DFT results

DFT (r2SCAN) run on Ba3Ag2In3 [Cmcm] finished: minimum Ag–In interatomic distance = 2.90 Å, minimum Ba–Ag interatomic distance = 3.44 Å, minimum Ba–In interatomic distance = 3.46 Å
DFT (r2SCAN) run on Zr2SbAs [R3m] finished: minimum Zr–As interatomic distance = 2.68 Å, minimum Zr–Sb interatomic distance = 2.96 Å
DFT (r2SCAN) run on Y2NiSb2 [P63/mmc] finished: minimum Ni–Sb interatomic distance = 2.51 Å, minimum Y–Sb interatomic distance = 3.09 Å
DFT (r2SCAN) run on triclinic PdMgLi2F6 [P1, triclinic] finished: minimum Li–F interatomic distance = 1.82 Å, minimum Mg–F interatomic distance = 1.93 Å, minimum Pd–F interatomic distance = 1.97 Å